According to r2SCAN, CaMg3Se4 (Cm, monoclinic) (remark: doubtful: the cell and its end members may not have kept one structure) has an excess enthalpy over a mechanical mixture of P63mc MgSe and P63mc CaSe of 66.55 meV per atom.